Co4Pt5Cu [P4/mmm] (+3% biaxial strain in the (001) plane, other dimensions held) was studied in DFT (PBEsol) (remark: doubtful), where its magnetocrystalline anisotropy energy E_MCA (positive favors an easy axis) equals 0.160 meV/atom and its MAE per unit volume (positive for easy-axis anisotropy) equals 1.863 MJ/m³.
hexagonal Pd5Co [P-6m2] was studied in DFT-LDA (remark: doubtful), where its magnetocrystalline anisotropy energy E_MCA (positive favors an easy axis) equals 0.035 meV/atom and its MAE per unit volume (positive for easy-axis anisotropy) equals 0.400 MJ/m³.
Within DFT (PBEsol), tetragonal CuNiPtFe [I-4m2] (on the lattice of FePtPdCu) (remark: doubtful) is found to have a magnetocrystalline anisotropy energy E_MCA (positive favors an easy axis) of 0.050 meV/atom.
tetragonal Ni4Co [I4/mmm] (on the lattice of RhNi4) was studied in DFT (PBEsol) (remark: doubtful), where its magnetocrystalline anisotropy energy E_MCA (positive favors an easy axis) equals 0.007 meV/atom and its MAE per unit volume (positive for easy-axis anisotropy) equals 0.106 MJ/m³. As measured, unstrained Co0.2Ni0.8 (alloy, Fm-3m) has a magnetic anisotropy constant of -0.0004 MJ/m³ (293 K, K1; composition in %).
Within DFT-LDA, tetragonal In2Co2Ir2ZrHf [P-4m2] (-1.6% biaxial strain in the (001) plane) (remark: doubtful) is found to have a magnetocrystalline anisotropy energy E_MCA (positive favors an easy axis) of -0.028 meV/atom, a MAE per unit volume (positive for easy-axis anisotropy) of -0.290 MJ/m³, an orbital magnetic moment of the most magnetic element of 0.014 μB, an energy difference ΔE with respect to the unstrained lattice of 1.232 meV/atom and a mean in-plane stress σ_∥ (positive = tensile) of -0.225 GPa.
Within DFT (PBEsol), tetragonal MnIr [P4/mmm] (+0.5% biaxial strain in the (001) plane) (remark: doubtful) is found to have a magnetocrystalline anisotropy energy E_MCA (positive favors an easy axis) of 0.339 meV/atom and a MAE per unit volume (positive for easy-axis anisotropy) of 4.261 MJ/m³.
Within DFT (PBEsol), FeNi2Au [R-3m] (remark: doubtful) is found to have a magnetocrystalline anisotropy energy E_MCA (positive favors an easy axis) of 0.054 meV/atom and a MAE per unit volume (positive for easy-axis anisotropy) of 0.692 MJ/m³.
Within DFT (PBEsol), MnPtPd2 [P4/mmm] (remark: doubtful) is found to have a magnetocrystalline anisotropy energy E_MCA (positive favors an easy axis) of -0.178 meV/atom and a MAE per unit volume (positive for easy-axis anisotropy) of -2.000 MJ/m³.